DFT (r2SCAN) run on orthorhombic AsHS2 in Pna21, No. 33, (100) face finished: surface energy σ = 0.1 J m⁻²
DFT (r2SCAN) run on cubic NbSnTi2 in Fm-3m, No. 225, (331) face finished: surface energy σ = 1.9 J m⁻²
DFT (r2SCAN) run on tetragonal Hf2Pd in I4/mmm, No. 139, (001) face finished: surface energy σ = 1.8 J m⁻²
r²SCAN+rVV10 run on orthorhombic Cs2Se4ZnZr in Fddd, No. 70, (001) face finished: surface energy σ = 0.2 J m⁻²
DFT (r2SCAN) run on rhombohedral AsInSeZn in R3m, No. 160, (11-20) face finished: surface energy σ = 0.5 J m⁻²
DFT (PBEsol) run on tetragonal AsCuHfSi in P4/nmm, No. 129, (103) face finished: surface energy σ = 1.6 J m⁻²
r²SCAN+rVV10 run on In2Bi in P63/mmc, (0001) surface finished: surface energy σ = 0.5 J m⁻²
r²SCAN+rVV10 run on monoclinic Cu2GeHgSTe3 in Cm, No. 8, (100) face finished: surface energy σ = 0.5 J m⁻²
r²SCAN+D4 run on rhombohedral molybdenum sulfide selenide (MoSeS) in R3m, No. 160, (11-20) face finished: surface energy σ = 1.4 J m⁻²
DFT (r2SCAN) run on monoclinic Ni2O5Zn in C2/m, No. 12, (20-1) face finished: surface energy σ = 0.5 J m⁻²
r²SCAN+rVV10 run on hexagonal BO3SbSr3 in P63/mmc, No. 194, (10-12) face finished: surface energy σ = 1.0 J m⁻²
DFT (r2SCAN) run on TaV4Tc3 in Im-3m, (211) surface finished: surface energy σ = 3.2 J m⁻²
r²SCAN+rVV10 run on cubic Ag3GeTe4 in Pm-3m, No. 221, (100) face finished: surface energy σ = 0.4 J m⁻²
r²SCAN+U run on ilmenite-type CuO3V in R-3, No. 148, (10-14) face finished: surface energy σ = 0.5 J m⁻²
DFT (r2SCAN) run on Ge5Te6 in C2/m, (13-1) surface finished: surface energy σ = 0.1 J m⁻²
DFT (r2SCAN) run on hexagonal Ce2N3Sr in P63/mmc, No. 194, (10-10) face finished: surface energy σ = 0.9 J m⁻²